Simulation summary

* tetragonal AgPdY2 (P4/mmm, No. 123): HSE06 hybrid DFT (remark: without LO-TO splitting) maximum zone-center phonon frequency (no LO-TO splitting) 170 cm⁻¹